Calculated properties

formula  case  method  remark  result
1T-SnSe2  under +3.6% shear between [1-100] and [0001]  r2SCAN+D3(BJ)  without LO-TO splitting  highest-frequency Γ mode without LO–TO splitting 251 1/cm
scheelite-type NaTcO4  -  SevenNet-0 (machine-learned potential)  -  ΔH_f -1.64 eV per atom